We ran AM05 on a Si-on-P substitution (SiP) in CdGePAs (Cc) (1/8 substitution) (remark: doubtful: it includes the strain energy of another functional's geometry) and found that its substitution energy is 1.26 eV. We ran mBEEF on a Hg-on-Ag substitution (HgAg) in AgCd₂InSe₄ (I4̄2m) (1/4 substitution) (remark: doubtful: it includes the strain energy of another functional's geometry) and found that its substitution energy is 0.83 eV. We ran hybrid DFT (HSE06) on an Ag-on-Mn substitution (AgMn) (next to 6 Al and 6 Mn) in gamma2-Mn₅Al₈ (1/10 substitution) (remark: doubtful: it includes the strain energy of another functional's geometry) and found that its substitution energy is -0.41 eV. We ran hybrid DFT (HSE06) on an Ag-on-Pt substitution (AgPt) in RuPt₂Al₄ (R3̄m) (1/8 substitution) and found that its substitution energy is 2.56 eV. We ran r2SCAN+rVV10 on Ga substituting for Al in Co2AlGe (Fm-3m) (1 in 8) and found that its substitution energy is 0.78 eV. We ran BLYP on Li substituting for Cd in SrCd2As2 (P-3m1) (1 in 12) (remark: doubtful: it includes the strain energy of another functional's geometry) and found that its substitution energy is -0.73 eV. When a Cl-on-P substitution (ClP) (6-fold site) in tungsten diphosphide (C2/m) (1/24 substitution) is calculated with DFT (r2SCAN), the substitution energy is 2.38 eV. We ran DFT (r2SCAN) on a Bi-on-Sb substitution (BiSb) in CsSnSb (P6₃mc) (1/8 substitution) and found that its substitution energy is 0.22 eV. We ran hybrid DFT (HSE06) on a vanadium-on-Si substitution in zircon-type ZrSiO₄ (1/8 substitution) and found that its substitution energy is 1.73 eV. When Bi substituting for Sb in La5Ni2Sb (Fmmm) (1 in 4) is calculated with SOGGA (remark: doubtful: it includes the strain energy of another functional's geometry), the substitution energy is 0.49 eV. We ran SevenNet-0 (machine-learned potential) on a Se-on-N substitution (SeN) in HfTiN₂ (R3̄m) (1/14 substitution) and found that its substitution energy is 3.63 eV. We ran vdW-DF-cx on Ta substituting for Zr (next to 2 C and 4 N) in Hf3Zr3CN3 (P1) (1 in 9) (remark: doubtful: it includes the strain energy of another functional's geometry) and found that its substitution energy is 1.20 eV. We ran r2SCAN+rVV10 on a Co-on-Ti substitution (CoTi) in β-Ti₃Au (Pm3̄n) (1/24 substitution) and found that its substitution energy is 0.57 eV. When a Br-on-C substitution (BrC) in aluminium tetraoxycarbide (Cmc2₁) (1/6 substitution) is calculated with SevenNet-0+D3(BJ) (machine-learned potential), the substitution energy is 2.36 eV. We ran hybrid DFT (HSE06) on a P-on-Se substitution (PSe) (5-fold site) in CaY₂Se₄ (P2/m) (1/16 substitution) (remark: doubtful: it includes the strain energy of another functional's geometry) and found that its substitution energy is 2.81 eV. We ran DFT-PBEsol on a Sn-on-In substitution (SnIn) (site 2 of 4) in In₄AlPSb₄ (Cm) (1/12 substitution) and found that its substitution energy is 0.68 eV. When an As-on-Si substitution (AsSi) in Ca₂Pd₃Si (R3̄m) (1/4 substitution) is calculated with DFT-PBEsol, the substitution energy is 0.04 eV. When Al substituting for Sn (site 3 of 3) in BaSn3S4 (Pm) (1 in 12) is calculated with DFT (r2SCAN), the substitution energy is 0.00 eV. We ran DFT-PBEsol on a N-on-O substitution (NO) (site 2 of 8) in Hf₃ZrO₈ (Pm) (1/16 substitution) and found that its substitution energy is 5.05 eV. When an As-on-S substitution (AsS) (site 3 of 3) in HfSn₃S₃Se₅ (P3m1) (1/9 substitution) is calculated with rVV10, the substitution energy is 1.55 eV. We ran r2SCAN+rVV10 on a Ge-on-In substitution (GeIn) (site 1 of 3) in In₃BAs₂Sb₂ (P1) (1/12 substitution) (remark: doubtful: it includes the strain energy of another functional's geometry) and found that its substitution energy is 1.29 eV. We ran r2SCAN+rVV10 on Pt substituting for Sb in SnSb2Te4 (R-3m) (1 in 8) and found that its substitution energy is 0.55 eV. We ran PET-OMat-S (machine-learned potential) on a Sc-on-Hf substitution (ScHf) (15-fold site) in Hf₅AlSn₂ (C2/c) (1/20 substitution) and found that its substitution energy is -0.18 eV. We ran MACE-MPA-0 (machine-learned potential) on a Cu-on-Pd substitution (CuPd) (site 3 of 4) in keithconnite (Pd₂₀Te₇) (1/20 substitution) and found that its substitution energy is 0.50 eV.